Calculations on Tl2IBr [Cmcm] with r²SCAN+rVV10 yield an enthalpy of formation of -0.81 eV/atom.

With r²SCAN+rVV10, we obtain for the yttrium iridium iodide Y4IrI5 [C2/m] a mass density of 5.80 g cm⁻³, an E_hull (compound itself excluded from the hull) of 5 meV/atom, a crystal binding energy relative to isolated atoms of 4.60 eV/atom and a N(E_F) of 0.29 per eV per atom.

With vdW-DF-cx, we obtain for Pd3Al2 intermetallic [I4/mmm] an enthalpy of formation of -0.84 eV/atom.

Calculations on AuScGe2Se4 [I4/mmm] with hybrid DFT (HSE06) yield a calculated bandgap of 0.00 eV.